{"compound": "AlH3(N(CH3)3) adsorbed on Al-terminated θ-CuAl2(001) precovered with 0.5 iPr-amd per nm²", "system": "1.83 nm² cell, iPr-amd: N,N'-diisopropylacetamidinate", "method": "RPBE//rev-vdW-DF2", "remark": "the same calculation in rev-vdW-DF2 missed its lab check on clean surfaces", "adsorption energy (negative values indicate binding) [eV]": -0.86}
{"compound": "O₂ on the fluorinated anatase TiO₂(001) surface (terminal F, 4.7 per nm²)", "system": "not dissociated, surface concentration 0.78E14 cm-2", "method": "rev-vdW-DF2//r2SCAN+rVV10", "remark": "not checked against measurements; the real surface's reconstruction is left out", "E_ads (negative for stable adsorption) [eV]": -0.11}